r2SCAN+rVV10 run on osmium trichloride (space group P6_3/mcm) finished: bulk modulus = 23 GPa